{"formula": "oxygen vacancy, low-density amorphous InGaZnO4, 5.24 g/cc", "case": "number of atoms: 168, sample index: 3", "xc": "HISS", "remark": "a learned potential made the glass; not checked against measurements; corrected for the glass's own relaxation", "CTL (+2/0) depth from the CBM, most stable site at each charge [eV]": 0.10}